At the PET-OMat-S (machine-learned potential) level, Si3Ge9N16 in No. 1 (remark: doubtful: the cell isn't fully relaxed) shows a bulk modulus of 174 GPa.

At the DFT (LDA) level, a P substitutional on S (site 3 of 3) in W2S3Se in No. 156 (site fraction 1/12) (remark: doubtful: it includes the strain energy of another functional's geometry) shows a ΔE_sub of 1.8 eV.

At the HSE06@PBE level, a neutral O interstitial defect in GeSb2Te4 (GST124) in No. 160 (28-atom simulation cell) shows a theoretical largest eigenvalue gap in the neighborhood of the Fermi level of 0.290 eV and a theoretical HOMO-LUMO gap of 0.290 eV.

According to PET-OMat-S (machine-learned potential), a Zr substitutional on Hf in MoSi2-type Hf2Cu (site fraction 1/18) has a ΔE_sub of 0.0 eV.